Calculated properties

L12 Pt3In [Pm-3m], Sb substituting for Pt, 1 in 24 | HSE12s | electronic density of states near the Fermi level (within about 0.4 eV) 0.361 states/eV per atom
triclinic NbMo₃Se₇Te [No. 1], aluminum-on-molybdenum substitution (AlMo) (next to 5 Se and 1 Te), 1 in 6 | PET-OMAD-S (machine-learned potential) (remark: doubtful: it includes the strain energy of another functional's geometry) | ΔE_sub 2.2 eV
monoclinic ThSe₂Cl₂ [No. 12], nanosheet, 3 layers | r2SCAN+rVV10 | hole conductivity effective mass (directional harmonic mean) 2.877 m0
orthorhombic Ca₂Cu₄PtGe₃ [No. 21], arsenic-on-germanium substitution (AsGe) (4-fold site), 1 in 9 | BEEF-vdW | ΔE_sub -0.1 eV